Simulation summary

Within rVV10, AlScO₂Cl₂ [Pmm2] (remark: without LO-TO splitting) is found to have a highest-frequency Γ mode without LO–TO splitting of 668 cm⁻¹.
PbIn₂Cl₆ [R3] (on the lattice of In2PbBr6) was studied in DFT-PBEsol (remark: without LO-TO splitting), where its highest-frequency Γ mode without LO–TO splitting equals 253 cm⁻¹.
Within DFT-PBEsol, Ti₂Ge₅C₇ [R3m] (remark: without LO-TO splitting) is found to have a highest-frequency Γ mode without LO–TO splitting of 761 cm⁻¹.
TiBaF₆ [Cmme] was studied in DFT-HSE06 (remark: without LO-TO splitting), where its highest-frequency Γ mode without LO–TO splitting equals 587 cm⁻¹.